| Formula | Space group | Method | Result |
|---|---|---|---|
| Zr2Pt2GeSi | R3m | r²SCAN | low-frequency dielectric constant 19.2 |
| SnAgNaMgS₄ | I4̄ | r2SCAN+D3(BJ) | mean atomic volume 24.4 Å³ per atom |